Simulation summary

Pb2B2O5 [P1, no. 1], interstitial O
functional: HSE06
(0/-2) defect level above the top of the valence band: 1.81 eV
(0/-2) defect level below the bottom of the conduction band: 1.95 eV